With r2SCAN meta-GGA, we obtain for an ultrathin sheet of Ta2PtS2Se4 (remark: doubtful) an E_vac − EF of 5.25 eV.
Calculations on the (001) surface of Ta6Nb5 (C2/m) (6.2 Å film) with HSE06 hybrid DFT yield an E_vac − EF of 3.67 eV.
Calculations on the (100) surface of Sc2Cu2Zn3 (C2/m) (4.2 Å film) with HSE12s yield an E_vac − EF of 3.30 eV.
Calculations on the (010) surface of ScTa2Ru (Immm) (4.5 Å film) with HISS yield an E_vac − EF of 4.23 eV.
With r2SCAN+SOC, we obtain for GaRhRuZr(110) (F-43m) (thickness t = 8.8 Å) an E_vac − EF of 4.15 eV.
With DFT (PBEsol), we obtain for In2AgPSe2(100) (I-4m2) (thickness t = 8.4 Å) an E_vac − EF of 4.65 eV.
With rev-vdW-DF2, we obtain for the (100) surface of Y2Au2Bi (P4/mbm) (7.9 Å film) an E_vac − EF of 4.00 eV.
With r2SCAN+SOC, we obtain for the (11-20) surface of La2PTe (R3m) (17.0 Å film) an E_vac − EF of 2.78 eV.
With r2SCAN+D3(BJ)-ATM, we obtain for the point defect V_Te⁰ in a sheet of ZrTe (simulation box of 36 atoms) an E_vac − EF of 3.71 eV.
Calculations on Al3Pd7(110) (C2/m) (thickness t = 15.4 Å) with HSE06 hybrid DFT yield an E_vac − EF of 4.55 eV.
Calculations on Cu2Ag(110) (I4/mmm) (thickness t = 9.6 Å) with vdW-DF-C09 yield an E_vac − EF of 4.45 eV.
Calculations on a slab cut parallel to the (010) plane of In2ZnBa5 (slab thickness of about 7 Å, indexed in the ordered cell, Ba atoms nearest the surface replaced with Ca) with HSE06 hybrid DFT yield an E_vac − EF of 2.78 eV.
With DFT (PBEsol), we obtain for a slab cut parallel to the (100) plane of PbAu2Y2 (thickness t ≈ 8 Å) an E_vac − EF of 3.59 eV.
Calculations on a slab cut parallel to the (100) plane of SnPd2Pt2 (~9 Å slab cut parallel to the {100} planes of the tetragonal parent structure) with BEEF-vdW yield an E_vac − EF of 5.02 eV.
Calculations on Pd2LuSi(100) (Pnma) (thickness t = 7.1 Å) with EV93 yield an E_vac − EF of 4.02 eV.
Calculations on Al4RhY2Ge2(001) (I4/mmm) (thickness t = 9.8 Å) with DFT (PBEsol) yield an E_vac − EF of 2.82 eV.
Calculations on RuMnCaGe2(100) (I-4m2) (thickness t = 8.0 Å) with DFT-LDA yield an E_vac − EF of 4.28 eV.
Calculations on an ultrathin sheet of VInCGe with DFT-LDA (remark: doubtful) yield an E_vac − EF of 4.14 eV.
With HISS, we obtain for Cr3CN(110) (Cmcm) (thickness t = 10.5 Å) an E_vac − EF of 3.90 eV.
With HSEsol+SOC, we obtain for the (110) surface of LaAsP (P21/c) (10.1 Å film) an E_vac − EF of 3.74 eV.
With optB88-vdW, we obtain for the (110) surface of Fe5CoPt4 (Pmmm) (8.6 Å film) an E_vac − EF of 4.97 eV.
Calculations on Hg2CuBS4(100) (I-4) (thickness t = 8.2 Å) with HSE12+SOC (remark: doubtful: a missing or small moment may come from starting with too little spin, or none) yield an E_vac − EF of 5.60 eV.
Calculations on RuNbZrC(11-20) (P-6m2) (thickness t = 4.7 Å) with r2SCAN meta-GGA yield an E_vac − EF of 3.56 eV.
Calculations on NiRh2Mg(100) (I-4m2) (thickness t = 5.6 Å) with r2SCAN meta-GGA yield an E_vac − EF of 4.45 eV.
With r2SCAN+rVV10+SOC, we obtain for the (001) surface of ZrBi (P213) (5.8 Å film) an E_vac − EF of 4.38 eV.
With DFT-LDA, we obtain for an ultrathin sheet of ordered MoSe1.5Te0.5 (Pm) (thickness of 2 layers) (remark: doubtful) an E_vac − EF of 5.40 eV.
Calculations on AlPd2Sc4(0001) (R-3m) (thickness t = 14.7 Å) with rev-vdW-DF2 yield an E_vac − EF of 2.92 eV.
With HSE12s, we obtain for ZnRh2Ge(110) (Fm-3m) (thickness t = 10.6 Å) an E_vac − EF of 4.78 eV.
With HSE06 hybrid DFT, we obtain for a slab cut parallel to the (001) plane of InBa4O (slab thickness of about 9 Å, indexed in the ordered cell, Ba atoms nearest the surface replaced with Ca) an E_vac − EF of 2.59 eV.
With DFT (PBEsol), we obtain for Mo4Ta5Hf(110) (P4/mmm) (thickness t = 6.8 Å) an E_vac − EF of 4.68 eV.
With DFT (PBEsol), we obtain for NiRu2(001) (Cmcm) (thickness t = 10.5 Å) an E_vac − EF of 5.21 eV.
Calculations on CuCsF3(100) (I4/mcm) (thickness t = 12.9 Å) with rev-vdW-DF2 yield an E_vac − EF of 5.61 eV.